Simulation summary

Ag2CuPS4 (I-4, No. 82) by HSE → net magnetic moment μ 0.00 μ_B/atom
Co8RuGe8Te7 (P1) by r²SCAN → net magnetic moment μ 0.00 μ_B/atom
KNaSi2O5 (P21/c, No. 14) by r²SCAN → net magnetic moment μ 0.00 μ_B/atom
Cu4Ag intermetallic (P4/nmm, No. 129) by r²SCAN → net magnetic moment μ 0.00 μ_B/atom
Pu2O2Te (I4/mmm) by r²SCAN → net magnetic moment μ 2.00 μ_B/atom
ThCu5In intermetallic (Pnma, No. 62) by r²SCAN → net magnetic moment μ 0.00 μ_B/atom
hafnium tungsten oxide (Hf15WO32) (P1, No. 1) by r²SCAN (remark: the magnetic order is undecided) → net magnetic moment μ 0.04 μ_B/atom
Ba3CdTa2O9 (P-3m1) by HSE → net magnetic moment μ 0.00 μ_B/atom